Calculated properties

We ran DFT (r2SCAN) on the (311) facet of delta-TaN (#225) (remark: perhaps lowered by a distortion) and found that its surface energy per unit area is 1.20 J m-2.

We ran r²SCAN+rVV10 on Cd3InNS3 (#8) and found that its E_form is -0.52 eV/atom.

When a strontium carbonate (001)/copper gallium sulfide (101) stack is calculated with r²SCAN+rVV10, the work of separation is 0.522 J m-2, the shortest distance across the interface is 1.92 Å and the interface dipole potential step ΔV is -1.79 eV.

When a gold(111)/mercuric fluoride (111) stack is calculated with r²SCAN+rVV10, the shortest distance across the interface is 2.38 Å and the interface dipole potential step ΔV is -1.23 eV.

When iridium oxide (100) on magnesium germanium nitride (010) is calculated with r²SCAN+rVV10 with HSE06 band edges (remark: this method failed a lab check: a barrier's change between two metals on one substrate), the Schottky barrier to the conduction band is 2.43 eV and the Schottky barrier to the valence band is 1.74 eV.

When ScZrOs2 (#123) is calculated with DFT (r2SCAN), the calculated bandgap energy is 0.00 eV.

We ran r²SCAN+rVV10 on a strontium fluoride (110)/KPrS2(10-14) stack, coincidence cell 2 and found that its work of separation is 0.814 J m-2, its shortest distance across the interface is 2.46 Å and its interface dipole potential step ΔV is -1.02 eV.

We ran a dielectric-dependent hybrid + SOC on the junction between Ca0.5Pb0.5TiO3 and YAl0.25In0.75O3 on a (001) LSAT substrate and found that its valence band offset of Ca0.5Pb0.5TiO3 with respect to YAl0.25In0.75O3 is 1.22 eV, its calculated energy gap of Ca0.5Pb0.5TiO3 is 2.20 eV and its calculated energy gap of YAl0.25In0.75O3 is 5.36 eV.

When CsCl-type CoAl is calculated with DFT (r2SCAN), the E_form is -0.54 eV/atom. In the lab, it shows a formation enthalpy of -26.4 kcal/mol (298 K).

When Fd-3m ZnAl2O4(110) on Fd-3m ZnGa2O4(110) is calculated with r²SCAN+rVV10, the work of separation is 4.21 J m-2, the shortest distance across the interface is 1.92 Å and the interface dipole potential step ΔV is 0.113 eV.

When Fm-3m NaCl(110) on R-3m KPrO2(10-14) is calculated with r²SCAN+rVV10, the work of separation is 0.408 J m-2, the shortest distance across the interface is 2.41 Å and the interface dipole potential step ΔV is 1.18 eV.

When sodium bromide (100) on top of silver aluminate (10-10) is calculated with r²SCAN+rVV10 with HSE06 band edges, the valence band offset of NaBr with respect to AgAlO2 is -0.740 eV and the conduction band offset of NaBr with respect to AgAlO2 is 1.72 eV.

When palladium(111) bonded to baddeleyite-structured zirconia(−111) is calculated with r²SCAN+rVV10 (remark: this method failed a lab check: a work of adhesion's change between two substrates), the work of separation is 1.32 J m-2, the Wad (capped at 2γ_metal) is 1.32 J m-2 and the Young–Dupré contact angle is 108 deg.

We ran r²SCAN+rVV10 on a calcium zirconate (100)/copper gallium diselenide (110) stack and found that its work of separation is 1.11 J m-2, its shortest distance across the interface is 1.86 Å and its interface dipole potential step ΔV is -1.15 eV.

We ran r²SCAN+rVV10 on a diiridium phosphide (111)/BaCu4S3(010) stack (remark: this method failed a lab check: work of separation) and found that its work of separation is 1.29 J m-2.

We ran r²SCAN+rVV10 on a two-layer PtS2 slab and found that its normal traction–separation stiffness is 41.7 GPa/nm, its tangential interface stiffness (Kt) is 39.8 GPa/nm and its van der Waals gap (nucleus to nucleus) is 2.74 Å.